Computed values

According to DFT-HSE06, SrMn2F6 (space group C2/m) (remark: not the ground state) has a max. atomic spin moment m_s of 4.414 μB.

According to DFT-HSE06, tetragonal Cs2IrCl4Br2 (space group I4/mmm, no. 139) has a max. atomic spin moment m_s of 0.692 μB.

At the HSE03 level, the (11-20) surface of VSnO2 (space group R-3m) (4.6 Å film) shows a max. atomic spin moment m_s of 1.694 μB.

According to DFT-HSE06, trigonal RbLiRuF6(11-20) (space group P312, no. 149) (10.6 Å thick) has a max. atomic spin moment m_s of 2.145 μB.

At the r2SCAN+rVV10 level, Cr3AgO8 (space group P-1) shows a max. atomic spin moment m_s of 2.394 μB.

According to DFT-HSE06, a sheet of MnS2 (space group R-3m) (2 layers) has a max. atomic spin moment m_s of 3.427 μB.

At the optB86b-vdW level, orthorhombic copper(II) metasilicate (space group Pmma, no. 51) (remark: not the ground state) shows a max. atomic spin moment m_s of 0.635 μB.

According to DFT-PBEsol, cubic Ba2TbSbO6 (space group Fm-3m, no. 225) has a max. atomic spin moment m_s of 5.787 μB.

At the DFT-r2SCAN level, orthorhombic Eu2OI2 (space group Ibam, no. 72) shows a max. atomic spin moment m_s of 6.781 μB.

At the HISS level, a film, in (010) orientation, of MgOsO4 (~13 Å slab cut parallel to {110} of the tetragonal parent structure, with Se occupying the outermost O sites) (remark: doubtful: the result may have an error that comes from the set-up or the analysis) shows a max. atomic spin moment m_s of 0.966 μB.

According to BEEF-vdW, a sheet of Mo2VSe5Te (space group Cm) (1 layer) has a max. atomic spin moment m_s of 0.709 μB.

At the DFT-HSE06 level, the (010) surface of KMnCl3 (space group P21/m) (7.8 Å film) (remark: not the ground state) shows a max. atomic spin moment m_s of 4.529 μB.

According to rVV10, Bi substituting for Te in VPt2Se4Te2 (space group C2/m) (1 in 6) has a max. atomic spin moment m_s of 1.501 μB.

At the DFT-HSE06 level, monoclinic In2MnZr2S6(010) (space group C2/m, no. 12) (5.4 Å thick) (remark: not the ground state) shows a max. atomic spin moment m_s of 4.140 μB.

At the HISS level, orthorhombic gadolinium nickelate(100) (5.5 Å thick) shows a max. atomic spin moment m_s of 6.921 μB.

At the DFT-r2SCAN level, a neutral Si-on-Mn antisite (next to 11 Mn and 1 Si) in Mn8Si (space group I4/mmm) (27-atom cell) (remark: doubtful: the cells may be in different spin or electronic states, so their differences needn't come from the stated change) shows a max. atomic spin moment m_s of 2.638 μB.

At the r2SCAN+rVV10 level, monoclinic LiMgFeO3 (space group C2, no. 5) shows a max. atomic spin moment m_s of 3.993 μB.

At the revTPSS level, Rb2NaMnH6 (space group P-3m1) shows a max. atomic spin moment m_s of 2.053 μB.

According to mBEEF, Ba substituting for Cs (Ba_Cs) in tetragonal CsK2CoO2 (space group I4/mmm, no. 139) (1 out of 5) has a max. atomic spin moment m_s of 1.801 μB.

According to DFT-r2SCAN, monoclinic HfTiV2O8 (space group Pm, no. 6) has a max. atomic spin moment m_s of 1.049 μB and a mixing enthalpy with respect to Pmc21 TiVO4 and Pmc21 HfVO4 of -0.656 meV/atom.

At the HISS level, orthorhombic Cs2IrOCl5(001) (space group Cmcm, no. 63) (12.9 Å thick) shows a max. atomic spin moment m_s of 0.903 μB.

According to r2SCAN+rVV10, a neutral O vacancy (V_O) (next to 1 Ca, 1 Mn and 1 W) in double perovskite Ca2MnWO6 (supercell of 40 atoms) (remark: not the ground state) has a max. atomic spin moment m_s of 4.276 μB.

At the DFT-HSE06 level, the (100) surface of Rb2VCl3F (space group Immm) (4.2 Å film) (remark: not the ground state) shows a max. atomic spin moment m_s of 2.299 μB.

At the DFT-PBEsol level, cubic Rb2RuI6(111) (space group Fm-3m, no. 225) (12.7 Å thick) shows a max. atomic spin moment m_s of 1.294 μB.

According to r2SCAN+rVV10, monoclinic CaMnF5 (space group C2/c, no. 15) (remark: not the ground state) has a max. atomic spin moment m_s of 3.408 μB.

At the DFT-PBEsol level, Cr substituting for Si (Cr_Si) in modified spinel dimagnesium silicate (1 out of 4) (remark: doubtful: two programs disagree under PBEsol) shows a max. atomic spin moment m_s of 1.778 μB.

According to DFT-r2SCAN, triclinic Cs4FeO3 (space group P-1, no. 2) has a max. atomic spin moment m_s of 3.264 μB.

At the DFT-HSE06 level, cubic SrReF6(110) (space group Fm-3m, no. 225) (9.2 Å thick) shows a max. atomic spin moment m_s of 1.773 μB.

At the r2SCAN+rVV10 level, MnTa2F12 (space group P-1) shows a max. atomic spin moment m_s of 4.424 μB.

At the DFT-r2SCAN level, monoclinic SrMoF6 (space group C2, no. 5) shows a max. atomic spin moment m_s of 1.714 μB and an optical transition energy (median) of 10.98 eV.

According to DFT-PBEsol, a neutral Be vacancy (V_Be) in tetragonal SrBe2PAs (space group I4mm, no. 107) (supercell of 25 atoms) has a max. atomic spin moment m_s of 0.003 μB.

At the DFT-r2SCAN level, tetragonal Hf2VAuC (space group P4/mmm, no. 123) (remark: doubtful: two programs disagree under PBEsol) shows a max. atomic spin moment m_s of 1.296 μB.